Within PBEsol (partly with r²SCAN force constants) + T-matrix and Boltzmann transport, Zn on C's site in 4H-SiC in P63mc (4H polytype, hexagonal (h) C site, charge -1, 1 unpaired electron, no free-carrier scattering, 1e20 defects/cm³) (remark: the same calculation in r2SCAN missed its lab check on dopants that give free carriers; the defect's scattering is probably a little low; leaves out scattering by the defect's spin or reorientation; rough, as its electronic state depends on the k-points; sensitive to a small gap between the defect's levels) is found to have a lattice thermal conductivity perpendicular to the c axis at 300 K of 107 W m-1 K-1 and a lattice thermal conductivity along the c axis at 300 K of 110 W m-1 K-1.